First-principles data

pristine Mo(110), reaction Ru(tmm)(CO)3 → C7H5O3Ru* + H* (by C-H scission; Ru(tmm)(CO)3 = tricarbonyl(trimethylenemethane)ruthenium) at a full inhibitor layer of 3-hexyne (bound by hexyne → C6H9* + ½ H2; 3.3 per nm²), less one molecule per cell,, cell footprint 1.54 nm² / rev-vdW-DF2//r2SCAN+rVV10 (remark: not checked against measurements) / reaction energy (from the separated reactants to the adsorbed products) -1.22 eV
the reaction CH3C(O)O* + O* → CH2C(O)O* + OH* on Ru(10-11) / optB88-vdW//rev-vdW-DF2 (remark: not checked against measurements) / reaction energy (each species adsorbed separately) 0.56 eV